PBEsol ΔSCF on r2SCAN+rVV10 geometries predicts that a Ta atom (in C8H24N4Ta; bonded to 4 N, and to Cu of the surface) of the adsorbed product of the step Ta(NMe2)5 → Ta(NMe2)4* + NMe2* on adsorbate-free Cu(111) (adsorbed at a surface density of 1.14 × 10¹⁴ per cm²) (remark: not checked against measurements; the product may have lower forms; less sure for a transition metal in a compound) has a core-level Ta 4f7/2 binding-energy shift (relative to Ta bonded to 5 N in gaseous Ta(NMe2)5, after adding the adsorbate-free surface's work function) of 0.62 eV.
r2SCAN with semicore states predicts that an O atom (bonded to 1 In and 3 Zn at 1.97 to 2.25 Å) in amorphous indium gallium zinc oxide with an atomic ratio of In:Ga:Zn = 1:1:2 (defect-free, melt-quenched sample 8) (remark: such values missed their lab check; a learned potential made the glass) has a C_Q(¹⁷O) of 3.21 MHz.
r2SCAN predicts that the (C(O) + Si(Al)) complex in α-Al2O3 in #167 (C1 geometry, q = 0) has a C–Si bond length at the defect of 1.791 Å and a net spin magnetic moment of 1 μ_B.
r2SCAN+rVV10 predicts that a freestanding (001)-oriented ZrO2 thin film 6 cation layers thick, cut from the ferroelectric orthorhombic Pca2_1 phase (polar axis: c, cell area: 27 Å², NH3 uptake: 2 per face per cell, face labels: as-cut polarization) (remark: not checked against measurements; the film left that phase as it relaxed, and what it became depends on the search) has a surface excess energy per unit area relative to the parent crystal and gaseous NH3 at 0 K, averaged over both sides of 0.516 J m-2 and a ΔE vs. bulk m-phase (P21/c) and free NH3 at 0 K of 178.0 meV per cation.
ωB97M-V with measured sublimation enthalpies gives the reaction Co(Me-amd)2(g) → Co(s) + C2H4(g) + C2H2(g) + 4 HCN(g) + 4 H2(g) (Me-amd: N,N'-dimethylacetamidinate) (remark: this method missed its lab check) a reaction enthalpy ΔH at T = 298 K of 7.37 eV.
PBEsol gives N diffusion along the coincidence interface of Ru(0001) with N-terminated WC-type TaN(0001) (matched at 16:13 surface cells, rotated by 13.9°, TaN strained by 2.2% and 2.2%) (remark: the same calculation in r2SCAN missed its lab check; an idealized interface; some host atoms leave their sites in the lowest form) an activation energy for migration of interstitial N along [2-1-10] of 1.32 eV and an activation energy for migration of interstitial N along [01-10] of 1.32 eV.
r2SCAN gives vanadium at the Σ9 (114)[1-10] symmetric tilt grain boundary in bcc molybdenum (lowest-energy site, one solute atom per 0.84 nm²) a shortest V–Mo interatomic distance involving the solute of 2.50 Å, a net Bader charge of the V solute of 0.51 e, a m_Hirshfeld of the V solute of 0.00 μ_B and a Voronoi atomic volume of segregated V of 14.4 Å^3.
HSE06 predicts that V(O) in rutile SnO2 (spin magnetic moments of 1 and 0 μB in charge states +1 and 0, respectively) has a mass-weighted displacement ΔQ between charge states +1 and 0 of 3.50 amu^½ Å and a largest atomic displacement between the +1 and 0 charge states of 0.16 Å.